Calculated properties

Q: What does LAK on r2SCAN geometries give for an O atom (bonded to 2 In and 1 Ga; to 2 In and 2 Ga without the defect; 2.93 Å from the defect) at an O vacancy (charge 0; the missing O was bonded to 4 Ga; nearest metals Ga at 1.3 Å, Ga at 1.6 Å, Ga at 2.3 Å, Ga at 2.3 Å and Ga at 3.4 Å) in amorphous ternary oxide containing indium and gallium in a mole ratio of 1 to 5 (remark: such values missed their lab check; a learned potential made the glass)?
A: The ¹⁷O NMR quadrupolar coupling parameter C_Q is 2.94 MHz.

Q: What does harmonic transition-state theory on optB88-vdW//rev-vdW-DF2 give for the reaction Ru(C2H5)Cp(CO)2* → Ru(C2H4)Cp(CO)2* + H* on Ru(0001) precovered with 10.1 H per nm² (slab cell with a surface area of 1.59 nm²) (remark: the same calculation in rev-vdW-DF2 missed its lab check on clean surfaces' barriers; the search may have missed a lower arrangement of the layer; may be too fast, as any rise to the separated fragments isn't counted)?
A: The 200 °C forward rate constant, log10(k/s⁻¹) is 3.9, the 300 °C forward rate constant, log10(k/s⁻¹) is 5.4, the 400 °C forward rate constant, log10(k/s⁻¹) is 6.4 and the log10 of the reactive uptake coefficient at 300 °C, excluding site blocking by the layer is 0.0.

Q: What does r²SCAN give for an O vacancy with added N near the interface of amorphous Al2O3 on amorphous InGa3Zn2O8 (0.3 Å into the amorphous InGa3Zn2O8 from interface 1) (remark: one site in one model; a metastable level in HSE06; the glass itself may hold the carrier; the same calculation in HSE06 missed its lab check)?
A: The +1/0 CTL referenced to the VBM of amorphous InGa3Zn2O8 is 0.89 eV.

Task: estimate the ωB97M-V//ωB97X-D3(BJ) result for gaseous InMe(NMe2) (name: (dimethylamido)(methyl)indium) (remark: not checked against measurements).
Answer: vertical ionization energy 7.24 eV, first adiabatic ionization energy 6.10 eV, vertical first electron affinity 1.16 eV, adiabatic EA 1.62 eV and anion VDE 1.88 eV

Task: estimate the HSE06-D3(BJ)//r2SCAN+rVV10 result for an inhibitor layer of 1,3-dimethylimidazol-2-ylidene (bound by IMe + H* → C5H9N2*) on methyl-functionalized amorphous SiO2 (model of SiOCH) with 2.8 Si-CH3/nm² and 1.4 OH/nm² (in-plane cell area 1.45 nm²) (remark: r2SCAN+rVV10 missed its lab check on layers' densities and losses; one more molecule would fit; one patch of a glass that a learned potential made; the slab may have a lower form; this layer may not form).
Answer: areal density at saturation (limit: no sites left, or further molecules bound more than 0.7 eV less strongly than the first) 1.4 molecules per nm²

Task: estimate the optB86b-vdW on r2SCAN geometries result for the Ru_Nb defect in niobium subnitride (Nb2N) (P-31m) (chemical-potential range limited by precipitation of the pure elements or by vacancies forming spontaneously, without other compounds as competing phases) (remark: not checked against measurements).
Answer: solution energy of Ru under Nb-rich conditions, relative to bulk Ru 2.10 eV and solution energy of Ru under N-rich conditions, relative to bulk Ru 0.52 eV

Q: What does r2SCAN on r2SCAN+rVV10 geometries give for a free-standing (001) film of 10 cation layers cut from rutile (P42/mnm) TiO2 (at -2% biaxial strain, bare) (remark: not checked against measurements; these methods wrongly put other TiO2 phases below rutile)?
A: The energy relative to the bulk rutile (P42/mnm) phase without strain is 399.8 meV per cation and the energy of the equally strained crystal that it was cut from relative to the bulk rutile (P42/mnm) phase without strain is 39.2 meV per cation.

Task: estimate the LC-ωPBE-D3(BJ)/SMD//B3LYP-D4 result for the aqueous cleavage of the In-Sb bond of In(OH)2(H2O)-SbH2 (a cluster model of InSb) by HCl (3 further explicit waters, etchant at 1 mol/L, its parts already together, a path on which the metal first binds the new group) (remark: this method missed its lab check; includes the metal's uptake of water; the metal may hold too few waters).
Answer: reactant-complex free energy at 25 °C, referenced to the free reactants -47.3 kJ mol⁻¹, relative Gibbs energy of TS1 (In-Cl formation, 25 °C, separated reactants taken as zero) -32.0 kJ mol⁻¹, ΔG for forming the first intermediate, with the bond unbroken and a new non-water ligand on the metal, from the separate reactants at 25 °C -77.1 kJ mol⁻¹, free energy at 25 °C of the second activated complex (3 hydrogen transfers) relative to the sum of the individual reactant free energies 40.4 kJ mol⁻¹, relative Gibbs energy ΔG of INT2 (bond uncleaved, incoming non-water group bound to the metal, 25 °C, separated reactants as zero) -9.1 kJ mol⁻¹ and Gibbs free energy of the product complex relative to the separated reactants at 25 °C -16.6 kJ mol⁻¹